First-principles data

| Crystal | Symmetry | Theory | Remark | Result |
|---|---|---|---|---|
| ZnNi₂SeO₆ | R3̄ | r2SCAN+U | - | energy relative to competing phases 109 meV per atom |
| Pd₂B | Pbcn | r2SCAN | - | energy relative to competing phases 9 meV per atom; density of states at the Fermi level 0.26 per eV per atom |
| (NO)(B₂F₇) | P1 | r2SCAN+rVV10 | - | energy relative to competing phases -11 meV per atom |
| In₇Se₂S₇ | C2/m | r2SCAN+rVV10 | - | energy relative to competing phases 56 meV per atom; density of states at the Fermi level 0.21 per eV per atom |
| AgBiTeSe | R3m | HSE06+D3 | - | energy relative to competing phases 17 meV per atom |
| LiCdGa3As4 | P-43m | r2SCAN+rVV10 | - | energy relative to competing phases 73 meV per atom |
| Zn₂BiSb₃ | P2₁/c | r2SCAN | with spin-orbit coupling | energy relative to competing phases 48 meV per atom |
| Mg₃Al₁₃O₂ | P3̄m1 | r2SCAN | - | energy relative to competing phases 64 meV per atom; density of states at the Fermi level 0.30 per eV per atom |
| Sr3C6F5 | P-6m2 | r2SCAN | - | energy relative to competing phases 41 meV per atom; density of states at the Fermi level 0.12 per eV per atom |
| La₃ThSi₈ | P6/mmm | r2SCAN | - | energy relative to competing phases 29 meV per atom; atomisation energy per atom 5.25 eV per atom; density of states at the Fermi level 0.59 per eV per atom |
| TaNb₆Al | R3̄m | r2SCAN | - | energy relative to competing phases 42 meV per atom; density of states at the Fermi level 1.07 per eV per atom |
| TiRuTe | F4̄3m | r2SCAN | with spin-orbit coupling | energy relative to competing phases 47 meV per atom |
| LiIr₃O₈ | C2/m | r2SCAN | - | energy relative to competing phases 12 meV per atom; density of states at the Fermi level 0.41 per eV per atom |
| TlCuO | I41/acd | r2SCAN+U | with spin-orbit coupling | energy relative to competing phases 41 meV per atom |
| KRaHgAs | F4̄3m | r2SCAN+rVV10 | with spin-orbit coupling | energy relative to competing phases 34 meV per atom |
| ordered Ga₀.₂Al₀.₈As | R3m | r2SCAN | - | energy relative to competing phases 3 meV per atom |